compound  symmetry  theory  result
Ni8RhIr2  C2/m  r²SCAN  net magnetic moment μ 0.78 μB per atom
auerbakhite (MnTl2As2S5)  -  r²SCAN  magnitude of C_Q(As) 144 MHz; As NQR frequency ν_NQR (highest line) 72.9 MHz